First-principles data

hexagonal BBa3O3Sb (space group P63/mmc) was studied in r²SCAN+rVV10, where its m_e* in the ab plane equals 2.1 m0 and its m_e* along c equals 0.64 m0. cubic AlIrO6Sr2 (space group Fm-3m) was studied in r²SCAN, where its optical reflectivity R at 450 nm equals 16 %, its optical reflectivity R at 550 nm equals 12 %, its optical reflectivity R at 633 nm equals 8 % and its optical reflectivity R at 650 nm equals 6 %. Within r²SCAN+U, trigonal F6KNiPb (space group P312) is found to have a formation energy from the elements of -2.40 eV atom⁻¹. trigonal Cs3O8Te2Tl (space group P-3m1) was studied in r²SCAN, where its formation energy from the elements equals -1.38 eV atom⁻¹. orthorhombic AlNi3 (space group Pmmn) was studied in r²SCAN, where its formation energy from the elements equals -0.38 eV atom⁻¹. When AlNi3 (α', Pm-3m) is measured, the formation enthalpy is -150.8 kJ/mol, or -0.3907 eV/atom. GaCrTaO6 (space group P42nm) was studied in r²SCAN+U, where its valence-band effective DOS at room temperature equals 8.1e+19 cm^-3, its ΔE to next VB (same spin) equals 0.00 eV and its E_VBM − E_VBM(opposite spin) equals 0.25 eV. ZrIrGa4 (space group Cmcm) was studied in r²SCAN, where its distance between the nearest iridium and gallium atoms equals 2.44 Å, its NN Ga–Ga separation equals 2.66 Å and its distance between the nearest zirconium and gallium atoms equals 2.73 Å. Within HSE06, cubic Cu3MgScSe4 (space group P-43m) is found to have a computed E_g of 2.42 eV. hexagonal BaS (space group P63/mmc) was studied in r²SCAN+rVV10, where its V_zz(Ba) equals -8.01 ×10²¹ V/m², its electric field gradient asymmetry η at the barium nucleus equals 0.00, its magnitude of e²qQ/h at the Ba site equals 45.7 MHz, its highest-frequency Ba NQR line equals 22.9 MHz, its V_zz(S) equals -0.73 ×10²¹ V/m² and its electric field gradient asymmetry η at the sulfur nucleus equals 0.00. Within r²SCAN, monoclinic Al3C3Nb2Sc4 (space group C2/c) is found to have a volume of 16.4 Å^3/atom. Rb2MgSiS4 (space group Fddd) was studied in r²SCAN+rVV10, where its n-type DOS effective mass equals 0.35 m0, its effective conduction band density of states (300 K) equals 5.2e+18 cm^-3, its splitting between the lowest and second-lowest conduction bands equals 0.47 eV, its effective mass (holes) equals 1.8 m0, its hole density-of-states effective mass equals 2.5 m0 and its valence-band effective DOS at room temperature equals 9.8e+19 cm^-3. Within r²SCAN, tetragonal Ag2SbSc (space group P4/mmm) is found to have a Re(ε) at 633 nm of 1.1 and an imaginary part of the dielectric function at 633 nm of 24.